First-principles data

We ran r²SCAN on oxygen vacancy near the a-HfO₂/a-In₃GaZn₂O₈ interface (interface 1, depth 5.5 Å into a-HfO₂, 4 hafnium neighbors) (remark: one site in one model; shallow levels aren't counted; a nearby site is lower; a lower state of another sort isn't counted; a lower structure may be missing) and found that its stable charge across the gap of amorphous In3GaZn2O8 is 2 e.
We ran HSE on oxygen vacancy near the a-Al₂O₃/a-In₃GaZn₂O₈ interface (interface 1, depth 4.2 Å into a-Al₂O₃, 3 aluminum neighbors) (remark: one site in one model; shallow levels aren't counted; a lower structure may be missing) and found that its stable charge across the gap of amorphous In3GaZn2O8 is 2 e.